Computed values

* unsaturated bond on a Si atom bonded to three N atoms, close to the interface of Si₃N₄ on the polar faces of Al₀.₂₅Ga₀.₇₅N, 5.1 Å into the amorphous Si3N4 from interface 2, the N face, (000-1), of Al0.25Ga0.75N against Si3N4, total charge 0, reaction: Si• + NH3 → Si-NH2 + H: LC-ωPBE (remark: one path at one site in one model; the bonds that change differ from those named; an end point may not be fully relaxed; not checked against measurements) reverse barrier 0.43 eV
* Hf₀.₅Zr₀.₅O₂ (monoclinic, P21/c) with anion-site fractions of 3.12% N and 3.12% F, 0 GPa, Hf₁₆Zr₁₆O₆₀N₂F₂ quasirandom supercell, single configuration: DFT (PBEsol) (remark: not checked against measurements) energy relative to the polar orthorhombic Pca2_1 phase -61.9 meV per formula unit
* gaseous BMe2(SMe), name: (methanethiolato)dimethylborane: G0W0@ωB97X-D3(BJ)//ωB97X-D3(BJ) (remark: not checked against measurements) E_B of occupied level 10 (numbered from the HOMO, degenerate levels grouped) 20.6 eV, E_B of occupied level 11 (numbered from the HOMO, degenerate levels grouped) 22.1 eV, E_B of occupied level 12 (numbered from the HOMO, degenerate levels grouped) 22.9 eV, E_B of occupied level 13 (numbered from the HOMO, degenerate levels grouped) 24.4 eV
* rutile GeO₂ in P4₂/mnm, substitutional N on the O site paired with substitutional N on the O site (N_{O}–N_{O}), charge 0, spin 1, about C2h symmetry, nucleus: O with 3 Ge at 1.88 to 1.90 Å, 2.47 Å from the atom with the most spin, mean of 2 alike: hybrid DFT (HSE06) isotropic ¹⁷O hyperfine constant A_iso 2.77 MHz, anisotropic part b of the ¹⁷O hyperfine interaction (A∥ = a_iso + 2b) -0.65 MHz, ¹⁷O NQCC 7.62 MHz, quadrupole asymmetry parameter 0.07, integrated spin magnetization in the atom's Voronoi volume 0.001 electrons, s-orbital spin population in the atom's PAW sphere -0.001 electrons